Simulation summary

* Ti₂PtPdGa₂ (P6̄m2), under an applied pressure of 4 GPa: DFT (r2SCAN) (remark: without LO-TO splitting) top zone-centre optical mode 308 cm^-1
* Pt₅AlSn (P4/mmm): DFT-LDA average volume per atom 16.1 Å3/atom